Simulation summary

the reaction BH2OH* → BHOH* + H* on Mo(321) / optB88-vdW//rev-vdW-DF2 (remark: not checked against measurements) / ΔE of reaction with adsorbates at infinite separation -0.49 eV
isolated neutral C–Hg atom pair, zero of energy at infinitely separated atoms, lowest electronic state obtained / scalar-relativistic PBE0 (remark: not checked against measurements) / energy relative to the separated atoms at R = 0.5 Å 771.8 eV / energy relative to the separated atoms at R = 0.6 Å 434.2 eV / energy relative to the separated atoms at R = 0.7 Å 248.8 eV / energy relative to the separated atoms at R = 0.8 Å 146.3 eV / energy relative to the separated atoms at R = 0.9 Å 88.35 eV / energy relative to the separated atoms at R = 1 Å 54.43 eV
β-Si3N4, V_Si, charge -1, spin 1/2, about C1 symmetry, nucleus: N with 2 Si at 1.69 Å, with the most spin / hybrid DFT (HSE06) / l = 1 component of the spin population in the atom's PAW sphere 0.510 electrons
cubic TiN in Fm-3m, Ta_Ti / DFT (r2SCAN) (remark: not checked against measurements) / Ta impurity formation energy, referenced to bulk Ta and bulk Ti 1.70 eV
hydrogen interstitial in the subsurface region of W(110), 1.8 hydrogen atoms per nm², in the most stable of the sites lying 2.15 to 4.3 Å under the surface / rev-vdW-DF2 / frozen-host frequency of the lowest-lying of the three vibrational modes of the hydrogen atom 1139 cm-1 / wavenumber ν̃ of the second highest of three localised hydrogen vibrations in a static lattice 1520 cm-1 / highest of three vibrational eigenfrequencies with only the H atom free to move 1530 cm-1
bare Cu(111) slab, reaction Ru(dmbd)(CO)3 → Ru(dmbd)(CO)2* + CO* (Ru(dmbd)(CO)3 = tricarbonyl(2,3-dimethylbutadiene)ruthenium) at a full inhibitor layer of acetic acid (bound by AcOH → C2H3O2* + ½ H2; 6.7 per nm²), less one molecule per cell,, 1.48 nm² surface unit cell, gas-phase pressure of 10 Pa / transition-state theory on rev-vdW-DF2//r2SCAN+rVV10 (remark: not checked against measurements; a higher saddle may lie on the way; a surface atom is drawn up, over an unknown barrier; an unconfirmed saddle; with estimated vibrations) / base-10 logarithm of the unimolecular rate constant from the adsorbed state in s⁻¹ at 250 °C -12.3
amorphous SiO2 with 4.1 OH per nm², reaction O-[C3H9Si]* + Si2Cl6 → O-Si(SiCl3)Cl2* + [C3H9Si]Cl at a full inhibitor layer of (dimethylamino)trimethylsilane (bound by SiMe3(NMe2) + H* → SiC3H9* + C2H7N; 2.8 per nm²), 1.45 nm² cell, gas at 10 Pa / transition-state theory on optB88-vdW//r2SCAN+rVV10 (remark: not checked against measurements; an unconfirmed saddle; one patch of a glass that a learned potential made; the slab has a lower form; with estimated vibrations) / log10 of the site-normalized net reaction rate in s⁻¹ at 250 °C, with competing channels neglected -15.3 / log10 of the site-normalized net reaction rate in s⁻¹ at 400 °C, with competing channels neglected -12.3 / log10 of the site-normalized net reaction rate in s⁻¹ at 550 °C, with competing channels neglected -10.3
diffusion of the Mo vacancy along the coincidence interface of tetragonal MoSi2(110) with Si-terminated 3C-SiC(111), matched at 4:9 surface cells, rotated by 0.1°, SiC strained by -2% and -2.3% / RPBE (remark: the same calculation in r2SCAN missed its lab check; an idealized interface; may depend on the cell's width) / E_seg relative to the same defect in bulk MoSi2 (negative = bound) -1.38 eV
NiCp2 adsorbed on hydroxylated monoclinic HfO2(-111), with 2.3 terminal OH and 2.3 bridging OH per nm², molecularly adsorbed at 0.76 per nm² / r2SCAN+rVV10 (remark: not checked against measurements) / electronic adsorption energy ΔE_ads, exothermic negative -0.92 eV
β-Ga2O3 (C2/m) with Nb on 4.17% of the Ga sites (1.6×10²¹ cm⁻³), periodic array of neutral dopants, site beside 6 O, at the undoped r2SCAN lattice, site symmetry m, no spin-orbit coupling / TASK on r2SCAN geometries (remark: not checked against measurements; dopant states pin the Fermi level, so the carrier count is an estimate) / mean energy of the lowest majority-spin Nb d level in the conduction band (above the valence band edge) 4.51 eV / bottom of the lowest majority-spin Nb d level in the conduction band (above the valence band edge) 4.46 eV / top of the lowest majority-spin Nb d level in the conduction band (above the valence band edge) 4.55 eV / occupancy of the lowest majority-spin Nb d resonance in the conduction band 84 % / share on Nb of the lowest majority-spin Nb d level in the conduction band 79 %
orthorhombic BaRu3Sn6 in Cmcm, relaxed using the r2SCAN functional, c the shortest axis and b the longest / hybrid DFT (HSE06) / a-axis ρ₀λ figure of merit in the constant-mean-free-path approximation 39.4 ×10⁻¹⁶ Ω m² / b-axis ρ₀λ figure of merit in the constant-mean-free-path approximation 308 ×10⁻¹⁶ Ω m² / c-axis ρ₀λ figure of merit in the constant-mean-free-path approximation 19.6 ×10⁻¹⁶ Ω m² / resistivity times electron mean free path (same λ for all states, from the directional mean of the conductivity) 37.7 ×10⁻¹⁶ Ω m²
ionizing electron–Sn(SiH3)4 collision in the gas phase that yields the Sn(SiH3)3 cation, a neutral SiH3 fragment and 2 free electrons / PBE0-D3(BJ)//ωB97X-D3(BJ) (remark: not checked against measurements) / minimum energy thermochemically required for the reaction at 0 K 9.48 eV
single Ti adatom on a freestanding 1T-PtSe2 monolayer / dielectric-dependent range-separated hybrid r2SCAN (remark: the same atoms are lower as another defect; such values missed their lab check) / (+1/0) defect level above the top of the valence band 0.52 eV / (+1/0) defect level below the bottom of the conduction band 1.96 eV / CTL (+1/0) w.r.t. vacuum -5.93 eV / (0/-1) defect level above the top of the valence band 2.04 eV / (0/-1) defect level below the bottom of the conduction band 0.43 eV / CTL (0/-1) w.r.t. vacuum -4.40 eV
gas-phase reaction GaCl2(OAc) → GaCl2 + OAc / PBE0-D3(BJ) (remark: not checked against measurements) / ΔH_diss(298 K) of the bond 421.3 kJ/mol / reaction entropy ΔSr (298 K, 1 bar) 183 J/(mol K)
GaN, P_Ga, charge +2, C3v symmetry, atom: the defect's P, with 4 N as neighbours / DFT (r2SCAN) / largest eigenvalue of the on-site force-constant matrix (all other atoms held fixed) 37.2 eV/Å² / on-site force constant along the intermediate principal axis (all other atoms fixed) 36.8 eV/Å² / on-site force constant along the softest direction (all other atoms fixed) 35.7 eV/Å²
amorphous Al2O3 with 7.2 OH per nm², reaction O-H* + WF6 → O-WF5* + HF at a full inhibitor layer of aniline (bound by aniline + OH* → C6H6N* + H2O; 4.5 per nm²), less one molecule per cell,, 1.11 nm² cell / r2SCAN+rVV10 (remark: not checked against measurements; from a constrained structure, not a true saddle; one patch of a glass that a learned potential made; the slab has a lower form; the true top may be higher) / ΔETS (vs. separated reactants) 0.78 eV / transition-state energy relative to the adsorbed state 1.69 eV / transition-state destabilization by the inhibitor (positive if raised), inhibited minus uninhibited surface at their respective best sites 1.50 eV
amorphous In2O3, O atom (bonded to 3 In; 3.74 Å from the defect) at an O vacancy holding one H (charge +1; as H on metal; the missing O was bonded to 3 In; nearest metals In at 1.9 Å, In at 2.3 Å, In at 2.4 Å, In at 3.4 Å and In at 4.0 Å) / DFT (r2SCAN) (remark: such values missed their lab check; a learned potential made the glass) / ¹⁷O NMR quadrupolar coupling parameter C_Q 4.31 MHz / electric field gradient asymmetry parameter 0.63
non-crystalline InGaZnO4 formed by cooling at 3 kelvin per picosecond, O atom (bonded to 1 In, 1 Ga and 2 Zn; to 1 In, 1 Ga and 1 Zn without the defect; 3.58 Å from the defect) at an O vacancy holding one H (charge -1; as H on metal; the missing O was bonded to 2 In, 1 Ga and 1 Zn; nearest metals Zn at 1.7 Å, Ga at 1.7 Å, In at 2.0 Å, In at 2.3 Å and Zn at 3.2 Å) / DFT (r2SCAN) (remark: not checked against measurements; a learned potential made the glass; it may ionize in a larger cell; metals trap two of the electrons, and in HSE06 such forms are almost never as stable as charge +1; without the cell's charged background, about 0.2 eV higher per unit of positive charge; with the core hole its sign may differ) / initial-state O 1s core-level shift (CLS) from the mean O binding energy in the defect-free film 0.49 eV / initial-state chemical shift of the O 1s XPS binding energy from the same atom's defect-free value 0.38 eV
bare (100)-oriented silicon surface with asymmetric dimers in a primitive (2×2) pattern, Al atom (bonded to 2 C and Cl, and to Si of the surface) of intact adsorbed AlMe2Cl, adsorption density 0.85 nm⁻² / HSE06 ΔSCF on r2SCAN+rVV10 geometries (remark: its lab check passed, but had no case like this; partly dissociated, with a bond stretched by over 18%; its calibration, in a metal, may not carry over; at best metastable, as a reacted form is lower) / Al 2p3/2 BE (vs. E_vac of the adsorbate-free surface, one-point calibration to experiment) 77.93 eV
TiCl4 adsorbed on Si-terminated C54-TiSi2(111) / rev-vdW-DF2 (remark: this method missed its lab check on binding energies) / free energy of adsorption with harmonic vibrational contributions at 200 °C and 10 Pa 0.47 eV / free energy of adsorption with harmonic vibrational contributions at 300 °C and 10 Pa 0.72 eV / free energy of adsorption with harmonic vibrational contributions at 400 °C and 10 Pa 0.96 eV
cubic RuAl in Pm-3m, random vacancies on the Al sublattice, Al-site fraction 6%, overall site fraction 2.8/100, no phonons, direction-averaged / r2SCAN + Kubo-Greenwood on PBEsol geometries (remark: not checked against measurements; run without spin, though such a defect may be magnetic) / residual resistivity ρ0 18.5 μΩ·cm / residual electrical resistivity normalized by defect concentration 6.5 μΩ cm per % of sites
cluster of 6 Mo atoms on graphene, no reaction with the surface / DFT-PBEsol (remark: the same calculation in r2SCAN+rVV10 missed its lab check) / energy of the heaped or upright form less the flat-lying form -2.22 eV
cubic Al3Sc in Pm-3m, (111) superlattice intrinsic stacking fault, fault vector 1/3[-1-12], 3% tensile strain normal to the plane, including work against the constant stress / RPBE on r2SCAN geometries (remark: the same calculation in r2SCAN missed its lab check) / fault energy per unit area 217 mJ/m²
amorphous indium-zinc oxide (1:5 In:Zn), Zn atom (neighbours O at 1.93, 1.96, 2.16 and 2.18 Å; H at 1.64 Å; nearest metal Zn at 2.83 Å; 1.64 Å from the defect) at interstitial H (charge 0; as H on metal; nearest metals Zn at 1.6 Å, Zn at 1.8 Å, In at 2.7 Å, Zn at 2.9 Å and Zn at 2.9 Å) / LAK on r2SCAN geometries (remark: a learned potential made the glass; the structure isn't a minimum in HSE06; this form is never the stable one in HSE06) / integrated s spin density within the atom's PAW sphere -0.001 electrons / p contribution to the atom's net spin in its projector augmented-wave (PAW) sphere 0.002 electrons / d-projected spin population within the atomic PAW sphere 0.073 electrons
the aqueous cleavage of the Si-O bond of SiF3-OAs(OH)2 (a cluster model of arsenic-doped oxide) by OH⁻, 3 further explicit waters, etchant at 1 mol/L, a second alternative to the lowest path found, associative path / ωB97M-V/SMD//B3LYP-D4 (remark: this method missed its lab check) / Gibbs free energy of activation ΔG‡ at 25 °C for the greatest climb from the reactants or any previously reached minimum 66.7 kJ/mol
isolated neutral Mg–Ir atom pair, positive sign corresponds to δ+ on Ir, lowest electronic state obtained / scalar-relativistic r2SCAN / dipole at 2 Å internuclear separation -2.66 D / dipole at 2.2 Å internuclear separation -0.73 D
gas-phase negative ion formation via e⁻ + Si(O)H2 → Si(O)H⁻ + H / r2SCAN-D4//ωB97X-D3(BJ) (remark: not checked against measurements) / minimum energy thermochemically required for the reaction at 0 K 1.52 eV
AlF2* → AlF* + F* on Rh(111) / harmonic transition-state theory on r2SCAN+rVV10//rev-vdW-DF2 (remark: the same calculation in rev-vdW-DF2 missed its lab check on barriers; the slab's lower magnetic state isn't used) / lg(k_fwd/s⁻¹) at 200 °C -0.5 / lg(k_fwd/s⁻¹) at 300 °C 1.8 / lg(k_fwd/s⁻¹) at 400 °C 3.4 / log10 kb (s⁻¹ per site, unit coverages) at 300 °C 10.7
the aqueous cleavage of the Si-O bond of Si(CH3)2(OH)-OH (a cluster model of a low-k organosilicate) by HF2⁻, 3 further explicit waters, etchant at 1 mol/L, associative path / LC-ωPBE-D3(BJ)/SMD//B3LYP-D4 (remark: this method missed its lab check; the change with temperature is unreliable) / log10 of the Eyring rate constant per bond (s⁻¹) at 80 °C and 1 M etchant 1.3
otherwise clean 2×1-reconstructed Si(001) with the first atom's dimer partner replaced by one Sn atom, reaction H* + H* → H2(g) (recombinative desorption) at neighbouring atoms of two dimers in one row (Si-H and Si-H), 2.36 nm² supercell / r2SCAN+rVV10 (remark: not checked against measurements) / energy change of reaction, final state = separated products 1.89 eV / reaction energy ΔE before by-product desorption, products adsorbed 1.81 eV / E_des (product) 0.07 eV
gas-phase reaction NbO(NMe2)3 → Nb(O)H(NMe2)2 + MeN=CH2 / ωB97M-V//PBE0-D3(BJ) (remark: not checked against measurements) / single-step enthalpy barrier at 298 K 190.7 kJ/mol / single-step barrier height in Gibbs free energy at 298 K and 1 bar 190 kJ/mol / single-step barrier height in Gibbs free energy at 500 K and 1 bar 191 kJ/mol / single-step barrier height in Gibbs free energy at 700 K and 1 bar 191 kJ/mol
Ti substituting for Si at the coincidence interface of C54 TiSi2(001) with bcc Ta(110), one antisite atom per 1.18 nm², matched at 6:15 surface cells, rotated by 10.7°, Ta strained by 1.6% and 0.2%, with a the shortest axis and c the longest / DFT (r2SCAN) (remark: this method missed its lab check; an idealized interface, with no sites tried inside the Ta; the conductor would break within itself first) / negative of the Rice–Wang embrittling potency for an antisite atom on the TiSi2 fracture surface 0.04 eV / change in W_sep per unit area, antisite on the TiSi2 side after fracture 0.01 J/m²